Computed values

We ran DFT (PBEsol) on perovskite LaAlO3 ((001) film at 0% biaxial strain, space group P-1) (remark: not checked against measurements; its symmetry isn't settled) and found that its ω_min of the optical phonons at Γ (20-atom cell, nonanalytic term excluded) is 28 cm^-1 and its maximum zone-center optical frequency ω_max for the 20-atom cell excluding LO-TO splitting is 753 cm^-1. When a rutile TiO2 supercell (8 formula units) with 1 In substituting for Ti and 1 F for O (most stable of the configurations tested, unstressed, monoclinic Cm) is calculated with DFT (PBEsol) (remark: not checked against measurements), the ω_min of the optical phonons at Γ (24-atom cell, nonanalytic term excluded) is 25 cm^-1 and the maximum zone-center optical frequency ω_max for the 24-atom cell excluding LO-TO splitting is 799 cm^-1. We ran DFT (PBEsol) on rutile TiO2 with 4 interstitial H and 1 Ti vacancy in 8 formula units (lowest arrangement found, stress-free, space group P1) (remark: not checked against measurements) and found that its ω_min of the optical phonons at Γ (27-atom cell, nonanalytic term excluded) is 88 cm^-1 and its maximum zone-center optical frequency ω_max for the 27-atom cell excluding LO-TO splitting is 3340 cm^-1. When a rutile TiO2 supercell (8 formula units) with 2 Sb substituting for Ti and 2 N for O (most stable of the configurations tested, unstressed, monoclinic Cm) is calculated with DFT (PBEsol) (remark: not checked against measurements), the ω_min of the optical phonons at Γ (24-atom cell, nonanalytic term excluded) is 44 cm^-1 and the maximum zone-center optical frequency ω_max for the 24-atom cell excluding LO-TO splitting is 874 cm^-1. When Ruddlesden-Popper Ba4Zr3O10 (stress-free, space group Cmce) is calculated with DFT (PBEsol) (remark: not checked against measurements; its symmetry isn't settled), the ω_min of the optical phonons at Γ (34-atom cell, nonanalytic term excluded) is 18 cm^-1 and the maximum zone-center optical frequency ω_max for the 34-atom cell excluding LO-TO splitting is 782 cm^-1. When anatase-phase TiO2 with 1 Ca substituted for Ti and 1 O atom removed in a cell of 12 formula units (most stable of the configurations tested, unstressed, monoclinic Cm) is calculated with DFT (PBEsol) (remark: not checked against measurements), the ω_min of the optical phonons at Γ (35-atom cell, nonanalytic term excluded) is 61 cm^-1 and the maximum zone-center optical frequency ω_max for the 35-atom cell excluding LO-TO splitting is 904 cm^-1. We ran DFT (PBEsol) on a rutile cell of 8 TiO2 formula units with 2 Ti replaced with Y and 1 O atom removed (lowest-energy configuration found, (110) film under +2% biaxial strain, space group Imm2) (remark: not checked against measurements; for one orientation of the dopants) and found that its ω_min of the optical phonons at Γ (23-atom cell, nonanalytic term excluded) is 63 cm^-1 and its maximum zone-center optical frequency ω_max for the 23-atom cell excluding LO-TO splitting is 793 cm^-1. When Be-alloyed rock-salt MgO containing 1 Be in place of Mg per 16 formula units ((001) thin film commensurately strained to TiN, film space group Cm) is calculated with DFT (PBEsol) (remark: not checked against measurements), the ω_min of the optical phonons at Γ (32-atom cell, nonanalytic term excluded) is 192 cm^-1 and the maximum zone-center optical frequency ω_max for the 32-atom cell excluding LO-TO splitting is 687 cm^-1. We ran DFT (PBEsol) on a rutile cell of 8 TiO2 formula units with 2 Ti replaced with Al and 1 O atom removed (most energetically favorable configuration examined, (110) film epitaxially constrained to the SnO2 lattice, symmetry P1) (remark: not checked against measurements) and found that its ω_min of the optical phonons at Γ (23-atom cell, nonanalytic term excluded) is 82 cm^-1 and its maximum zone-center optical frequency ω_max for the 23-atom cell excluding LO-TO splitting is 833 cm^-1. When rutile TiO2 with 2 Al for Ti and 1 O vacancy in 16 formula units (lowest arrangement found, (101) film at -1% biaxial strain, space group P1) is calculated with DFT (PBEsol) (remark: not checked against measurements; the rutile cell can't hold a distortion that may lower it; for one orientation of the dopants), the ω_min of the optical phonons at Γ (47-atom cell, nonanalytic term excluded) is 19 cm^-1 and the maximum zone-center optical frequency ω_max for the 47-atom cell excluding LO-TO splitting is 892 cm^-1. We ran DFT (PBEsol) on TiO2 in its anatase form (I41/amd film, (001) orientation, epitaxially clamped to CaRuO3) (remark: not checked against measurements) and found that its ω_min of the optical phonons at Γ (24-atom cell, nonanalytic term excluded) is 63 cm^-1 and its maximum zone-center optical frequency ω_max for the 24-atom cell excluding LO-TO splitting is 788 cm^-1. When anatase-phase TiO2 with 1 Ba substituted for Ti and 1 O atom removed in a cell of 16 formula units (most stable configuration found, fully relaxed cell, P1 symmetry) is calculated with DFT (PBEsol) (remark: not checked against measurements; the anatase cell is partly reconstructed), the ω_min of the optical phonons at Γ (47-atom cell, nonanalytic term excluded) is 46 cm^-1 and the maximum zone-center optical frequency ω_max for the 47-atom cell excluding LO-TO splitting is 887 cm^-1. We ran DFT (PBEsol) on rutile-structured TiO2 with 2 aluminum substituted for titanium and 2 interstitially incorporated lithium per 8 formula units (most stable configuration found, fully relaxed cell, C2 symmetry) (remark: not checked against measurements) and found that its ω_min of the optical phonons at Γ (26-atom cell, nonanalytic term excluded) is 99 cm^-1 and its maximum zone-center optical frequency ω_max for the 26-atom cell excluding LO-TO splitting is 805 cm^-1. We ran DFT (PBEsol) on the Ruddlesden-Popper phase Sr4Ti3O10 ((001) film at +3% biaxial strain, space group Aea2) (remark: not checked against measurements; the Ruddlesden-Popper cell can't hold tilts that may lower it) and found that its ω_min of the optical phonons at Γ (34-atom cell, nonanalytic term excluded) is 63 cm^-1 and its maximum zone-center optical frequency ω_max for the 34-atom cell excluding LO-TO splitting is 788 cm^-1. When a rutile TiO2 supercell (16 formula units) with 1 Te substituting for Ti (stress-free, space group Cm) is calculated with DFT (PBEsol) (remark: not checked against measurements), the ω_min of the optical phonons at Γ (48-atom cell, nonanalytic term excluded) is 23 cm^-1 and the maximum zone-center optical frequency ω_max for the 48-atom cell excluding LO-TO splitting is 788 cm^-1. When a rutile TiO2 supercell (8 formula units) with 1 La substituting for Ti and 1 Cl for O (zero-stress geometry, most favorable configuration found, SG Imm2) is calculated with DFT (PBEsol) (remark: not checked against measurements), the ω_min of the optical phonons at Γ (24-atom cell, nonanalytic term excluded) is 25 cm^-1 and the maximum zone-center optical frequency ω_max for the 24-atom cell excluding LO-TO splitting is 815 cm^-1.